First-principles data

formula, symmetry, system, method, remark, result
CaCrF5, "C2/m, No. 12", "Ni(Cr) (site 1 of 2), substituted fraction x = 1/4", PBEsol, doubtful, total magnetic moment per cell 0.400 μB; largest atomic spin magnetic moment 2.509 μB
In3Al5PAs7, "Cm, No. 8", "neutral Al(As) (site 7 of 7), 48 atoms/cell", vdW-DF2, "doubtful: the moment doesn't fit the electron count, so bands are partly filled on this k-mesh", total magnetic moment per cell 1.554 μB; largest atomic spin magnetic moment 0.115 μB
AgAlSiS4, "I-4, No. 82", "Ni(Al), substituted fraction x = 1/5", r²SCAN, -, total magnetic moment per cell 3 μB; largest atomic spin magnetic moment 1.460 μB
Bi2Se2Te, -, "P(Se) (6-fold site) in a sheet, substituted fraction x = 1/14", r²SCAN, "doubtful: the moment doesn't fit the electron count, so bands are partly filled on this k-mesh", total magnetic moment per cell 0.500 μB; largest atomic spin magnetic moment 0.126 μB
Ni5GeS2, "I4/mmm, No. 139", "Br(S), substituted fraction x = 1/8", rVV10, doubtful, total magnetic moment per cell 0.181 μB
Ca3SbBr3, "Pm-3m, No. 221", "neutral Sb(Br), 28 atoms/cell", r²SCAN, -, total magnetic moment per cell 2 μB
RbGdTe4, "P4/nbm, No. 125", "Zr(Gd), substituted fraction x = 1/4", r²SCAN, -, total magnetic moment per cell 22 μB; largest atomic spin magnetic moment 7.135 μB
KLi2F3, "I4/mmm, No. 139", "neutral Vac(Li), 54 atoms/cell", r2SCAN+D3(BJ), -, total magnetic moment per cell 1 μB; largest atomic spin magnetic moment 0.128 μB
KTaO3, "C2/m, No. 12", "Hf(Ta), substituted fraction x = 1/6", r²SCAN, -, total magnetic moment per cell 1 μB; largest atomic spin magnetic moment 0.503 μB
ordered Mg0.75Hg0.25Se, "Pmn21, No. 31", "Bi(Hg), substituted fraction x = 1/4", PBEsol+SOC, "doubtful: the moment doesn't fit the electron count, so bands are partly filled on this k-mesh", total magnetic moment per cell 0.867 μB; largest atomic spin magnetic moment 0.245 μB; highest atom-resolved orbital moment mL in absolute value 0.112 μB
Rb2ScInCl6, "R-3, No. 148", "neutral Vac(Rb), 30 atoms/cell", PBEsol, -, total magnetic moment per cell 1 μB; largest atomic spin magnetic moment 0.340 μB
zircon-type ScVO4, -, "Zn(V), substituted fraction x = 1/6", PBEsol, -, total magnetic moment per cell 3 μB; largest atomic spin magnetic moment 0.487 μB
post-perovskite MgGeO3, -, "Ru(Ge), substituted fraction x = 1/6", r²SCAN, -, total magnetic moment per cell 2 μB
Cu2HgSiSe4, Pmn21, "Ti substituting for Hg, 1 in 4", PBEsol, "doubtful: the moment doesn't fit the electron count, so bands are partly filled on this k-mesh", total magnetic moment per cell 1.892 μB; largest atomic spin magnetic moment 1.314 μB
Ga5Al3P8, Cm, "neutral Ga vacancy (site 1 of 5), 32-atom cell", r²SCAN, "doubtful: the moment doesn't fit the electron count, so bands are partly filled on this k-mesh", total magnetic moment per cell 1.111 μB; largest atomic spin magnetic moment 0.389 μB
zincblende MgSe, -, "Mo(Mg), substituted fraction x = 1/27", AM05, -, total magnetic moment per cell 4.002 μB; largest atomic spin magnetic moment 3.026 μB
SiC, "P3m1, No. 156", "Ni(Si) (site 5 of 5), substituted fraction x = 1/35", HLE17, -, total magnetic moment per cell 2.051 μB; largest atomic spin magnetic moment 0.918 μB
Na4AgI5, "R-3m, No. 166", "neutral Vac(I) (site 2 of 3), 30 atoms/cell", LDA, "doubtful: the moment doesn't fit the electron count, so bands are partly filled on this k-mesh", total magnetic moment per cell 0.868 μB; largest atomic spin magnetic moment 0.014 μB
MgTl2CoF6, "Fm-3m, No. 225", "Cu(Co), substituted fraction x = 1/4", HSE06, -, total magnetic moment per cell 10 μB; largest atomic spin magnetic moment 2.785 μB
Sr2HfTiO6, "C2/m, No. 12", "neutral Hf(Sr), 30 atoms/cell", PBEsol, -, total magnetic moment per cell 2 μB; largest atomic spin magnetic moment 0.502 μB
LiNbO3-type ZnGeO3, -, "Na(Zn), substituted fraction x = 1/8", HSE06, doubtful, total magnetic moment per cell 1 μB
CaMg2Ti2O7, "Imm2, No. 44", "neutral Vac(O) (site 4 of 4), 24 atoms/cell", r²SCAN, -, total magnetic moment per cell 2 μB; largest atomic spin magnetic moment 0.513 μB
rock-salt CdSe, -, "Cr(Cd), substituted fraction x = 1/27", HSE06, -, total magnetic moment per cell 4 μB; largest atomic spin magnetic moment 3.275 μB
LaH6P3O12, "P3, No. 143", "Si(P), substituted fraction x = 1/9", r²SCAN, doubtful: the cell isn't fully relaxed, total magnetic moment per cell 1 μB; largest atomic spin magnetic moment 0.377 μB
rhombohedral BiAlO3, -, "vanadium substitutional on Al, 7.14% V substitution", r²SCAN, -, total magnetic moment per cell 2 μB; largest atomic spin magnetic moment 1.609 μB
Ba4PdP2, "I-42d, No. 122", "Co(Pd), substituted fraction x = 1/4", PBEsol, doubtful, total magnetic moment per cell 1.081 μB
NiAl2O4, Fd-3m, "Mg substituting for Ni, 1 in 4", HSE06, -, total magnetic moment per cell 6 μB; largest atomic spin magnetic moment 1.769 μB
FeGa3, P42/mnm, "Mn substituting for Ga (3-fold site), 1 in 24", LDA, -, total magnetic moment per cell 4 μB; largest atomic spin magnetic moment 3.455 μB
NaMgCuF6, "P312, No. 149", "neutral Vac(F), 27 atoms/cell", r2SCAN+rVV10, -, total magnetic moment per cell 5 μB; largest atomic spin magnetic moment 1.219 μB
rhombohedral BiFeO3, R3c, "Cl substituting for O, 1 in 18", r²SCAN, "doubtful: the moment doesn't fit the electron count, so bands are partly filled on this k-mesh", total magnetic moment per cell 0.691 μB; largest atomic spin magnetic moment 3.947 μB
InAl7P6As2, "Cm, No. 8", "S(As) (site 1 of 2), substituted fraction x = 1/4", PBEsol, doubtful, total magnetic moment per cell 0.198 μB; largest atomic spin magnetic moment 0.006 μB
Sc2CF2, -, "neutral Vac(F) in a sheet, 35 atoms/cell", PBEsol, doubtful, total magnetic moment per cell 0.276 μB; largest atomic spin magnetic moment 0.016 μB